First-principles data

* YGa3N4 (space group P63mc): r²SCAN magnetic moment 0.00 μB/atom
* ZnGaSe2 (space group Pm): r2SCAN+rVV10 volume per atom 23.6 Å3/atom